CsKLi2ZrSe4 (P2), -1% axial strain in the [100] direction by DFT-PBEsol → computed min. direct gap 2.406 eV
rock-salt PbSe (Fm-3m), at 2 GPa by DFT-r2SCAN → computed min. direct gap 0.543 eV; vs measured: PbSe (rocksalt, Fm-3m) at ambient pressure: smallest direct gap 0.29 eV (300 K, direct)